Simulation summary

compound, symmetry, method, formation energy [eV per atom]
MgC, Pma2, r2SCAN+rVV10, 0.04
AuGeNbO5, No. 143, r²SCAN, -1.78
Cu3NiO6, No. 166, r2SCAN+U, -0.66
CrSbSe3, Pnma, r2SCAN+rVV10, -0.59